First-principles data

Task: estimate the DFT-r2SCAN result for FePt2Ni in P4/mmm (-2.25% uniaxial strain along [001]).
Answer: total magnetic moment per atom 1.29 μB per atom